DFT results

Calculations on C12H12N8NiO in P-1 with r²SCAN+rVV10 yield a DOS effective mass m_d* of the conduction band of 6.7 m_e, a conduction band effective density of states N_c at room temperature of 4.4e+20 per cm³, an energy difference from the first conduction band to the next with the same spin of 0.14 eV, a spin splitting between the conduction band edges of 0.32 eV, a m*_DOS,h of 17 m_e and a valence-band effective DOS at room temperature of 1.8e+21 per cm³.